Simulation summary

polar orthorhombic (Pca21) HfO2, clamped to the polar phase's (111) plane at +3% biaxial strain, in its own lowest orientation by r2SCAN+rVV10 => average Bader charge of Hf 2.74 e, average Bader charge of O -1.37 e
P21/c Hf0.5Zr0.5O2, epitaxial constraint: polar phase (011), biaxial strain 0%, orientation of lowest energy for this phase, 1 SQS, Hf16Zr16O64 by r2SCAN+rVV10 => average Bader charge of Hf 2.73 e, average Bader charge of Zr 2.69 e, average Bader charge of O -1.36 e
defective monoclinic HfO2 (P21/c) containing non-charge-compensated O vacancies, 3.12% of O sites, in-plane lattice fixed to that of the (111)-oriented polar phase under +2% biaxial strain, own lowest-energy orientation, Hf32O62 supercell by r2SCAN+rVV10 => average Bader charge of Hf 2.64 e, average Bader charge of O -1.36 e
O-deficient orthorhombic Pca2_1 HfO2 with uncompensated vacancies on 1.56% of the O sites, Hf32O63 supercell, 0% biaxial strain in the (111) film plane by r2SCAN+rVV10 => average Bader charge of Hf 2.69 e, average Bader charge of O -1.37 e
tetragonal P42/nmc phase of Hf0.75Zr0.25O2 with 4.69% of the O sublattice left vacant without charge compensation, 0 GPa, Hf24Zr8O61 quasirandom supercell, single configuration by r2SCAN+rVV10 => average Bader charge of Hf 2.71 e, average Bader charge of Zr 2.33 e, average Bader charge of O -1.37 e
defective monoclinic Hf0.5Zr0.5O2 (P21/c) containing non-charge-compensated O vacancies, 1.56% of O sites, epitaxial constraint: polar phase (001), biaxial strain +2%, orientation of lowest energy for this phase, 1 SQS, Hf16Zr16O63 by r2SCAN+rVV10 => average Bader charge of Hf 2.72 e, average Bader charge of Zr 2.61 e, average Bader charge of O -1.35 e
tetragonal P42/nmc phase of Hf0.25Zr0.75O2 with 3.12% of the O sublattice left vacant without charge compensation, 0 GPa, Zr24Hf8O62 quasirandom supercell, single configuration by r2SCAN+rVV10 => average Bader charge of Hf 2.73 e, average Bader charge of Zr 2.60 e, average Bader charge of O -1.36 e
orthorhombic antipolar Hf0.25Zr0.75O2 (space group No. 61, Pbca) containing uncompensated oxygen vacancies on 4.69% of the O sublattice, 0 GPa, Zr24Hf8O61 quasirandom supercell, single configuration by r2SCAN+rVV10 => average Bader charge of Hf 2.73 e, average Bader charge of Zr 2.53 e, average Bader charge of O -1.35 e
monoclinic (P21/c) HfO2 with uncompensated vacancies on 3.12% of the O sites, stress-free, Hf32O62 cell by r2SCAN+rVV10 => average Bader charge of Hf 2.64 e, average Bader charge of O -1.36 e